Computed values

Compound & Space group & System & Theory & First-shell Zn bond distance (max.) [Å] & Relative change in volume ΔV/V_0 [%] \\
\hline
Mg2SnZnO4 & P2/m & at 16 GPa & HSE06 & 2.139 & -9.788 \\